Calculated properties

[DFT (r2SCAN)] InP (indium phosphide), Ni interstitial defect, charge +1, 1 unpaired electron: distance from Ni to In (the 3rd nearest In) = 2.77 Å, stretching force constant between Ni and In (the 3rd nearest In) = 1.6 eV/Å²